DFT results

## non-crystalline SiO$_2$ with 4.1 surface OH groups per square nanometer, reaction O-H* + MoO2Cl2 → O-MoO2Cl* + HCl at a full inhibitor layer of acetylacetone (enol) (bound by Hacac → C5H7O2* + H*; 0.7 per nm²), 1.45 nm² periodic slab, gas held at 10 Pa
transition-state theory on r²SCAN+rVV10 results
remark: not checked against measurements; one patch of a glass that a learned potential made; the slab has a lower form; with estimated vibrations
Arrhenius activation energy of the reaction from the adsorbed state at 400 °C: 0.60 eV
log10 of the forward prefactor in s⁻¹ at 400 °C, with the adsorbed state as the initial state: 12.4
log10[k(400 °C)/s⁻¹] for the adsorbed precursor state reacting: 7.9
log10 k$_r$ (reverse reaction, k$_r$ in s⁻¹) at 400 °C: 9.5
E$_a$ for desorption of the gaseous product (Arrhenius, 400 °C): 0.38 eV
log10 of the attempt frequency for desorption of the volatile product in s⁻¹ at 400 °C: 15.1

## amorphous Si3N4 with 4.3 NH2 and 4.3 NH per nm², reaction [C5H7O2]* + Hf(NO3)4 → NO3* + [C5H7O2]Hf(NO3)3 at a full inhibitor layer of acetylacetone (enol) (bound by Hacac + NH2* → C5H7O2* + NH3; 3.4 per nm²), 1.16 nm² cell, gas at 10 Pa
transition-state theory on r²SCAN+rVV10 results
remark: not checked against measurements; a higher saddle may lie on the way; from a constrained structure, not a true saddle; its edge-sharing tetrahedra may be unusually reactive; one patch of a glass that a learned potential made; the slab has a lower form; with estimated vibrations
Arrhenius activation energy of the reaction from the adsorbed state at 250 °C: 4.38 eV
log10 of the forward prefactor in s⁻¹ at 250 °C, with the adsorbed state as the initial state: 13.1
log10[k(250 °C)/s⁻¹] for the adsorbed precursor state reacting: -29.1
log10 k$_r$ (reverse reaction, k$_r$ in s⁻¹) at 250 °C: -19.8
decadic logarithm of the reaction probability per incident molecule at 250 °C: -34.4

## clean Mo(110) surface, reaction Ru(dmpd)2 → C14H21Ru* + H* (by C-H scission; Ru(dmpd)2 = bis(2,4-dimethylpentadienyl)ruthenium), 1.12 nm² periodic slab, gas held at 10 Pa
transition-state theory on r²SCAN+rVV10 results
remark: this method missed its lab check on sticking probabilities; the adsorbed molecule has a nearly broken bond
Arrhenius activation energy of the reaction from the adsorbed state at 250 °C: 0.20 eV
log10 of the forward prefactor in s⁻¹ at 250 °C, with the adsorbed state as the initial state: 13.3
log10[k(250 °C)/s⁻¹] for the adsorbed precursor state reacting: 11.3

## clean W(110) surface, reaction Ru(EtCp)2 → C14H17Ru* + H* (by C-H scission; Ru(EtCp)2 = bis(ethylcyclopentadienyl)ruthenium) at a full inhibitor layer of butanal (bound by butanal → C4H7O* + ½ H2; 4.0 per nm²), 1.48 nm² periodic slab, gas held at 10 Pa
transition-state theory on r²SCAN+rVV10 results
remark: not checked against measurements; with estimated vibrations
Arrhenius activation energy of the reaction from the adsorbed state at 250 °C: 1.82 eV
log10 of the forward prefactor in s⁻¹ at 250 °C, with the adsorbed state as the initial state: 12.6
log10[k(250 °C)/s⁻¹] for the adsorbed precursor state reacting: -4.9
log10 k$_r$ (reverse reaction, k$_r$ in s⁻¹) at 250 °C: 5.2
decadic logarithm of the reaction probability per incident molecule at 250 °C: -17.7

## clean Ru(0001) surface, reaction SiMe2(C2H4CF3)(NMe2) → C7H15F3NSi* + H* (by C-H scission; SiMe2(C2H4CF3)(NMe2) = (dimethylamino)dimethyl(3,3,3-trifluoropropyl)silane), 1.01 nm² periodic slab, gas held at 10 Pa
transition-state theory on r²SCAN+rVV10 results
remark: this method missed its lab check on sticking probabilities; crowded by its periodic images
Arrhenius activation energy of the reaction from the adsorbed state at 250 °C: 0.19 eV
log10 of the forward prefactor in s⁻¹ at 250 °C, with the adsorbed state as the initial state: 12.3
log10[k(250 °C)/s⁻¹] for the adsorbed precursor state reacting: 10.5
log10 k$_r$ (reverse reaction, k$_r$ in s⁻¹) at 250 °C: 2.6
decadic logarithm of the reaction probability per incident molecule at 250 °C: 0.0

## F-terminated TiN(111) (a full F monolayer on the sites of the next N layer), reaction Ru(tmm)(CO)3 → Ru(tmm)(CO)2* + CO (Ru(tmm)(CO)3 = tricarbonyl(trimethylenemethane)ruthenium), 0.93 nm² periodic slab, gas held at 10 Pa
transition-state theory on rev-vdW-DF2//r²SCAN+rVV10 results
remark: this method missed its lab check on sticking probabilities; a higher saddle may lie on the way
Arrhenius activation energy of the reaction from the adsorbed state at 250 °C: 1.87 eV
log10[k(250 °C)/s⁻¹] for the adsorbed precursor state reacting: -3.9
decadic logarithm of the reaction probability per incident molecule at 250 °C: -19.0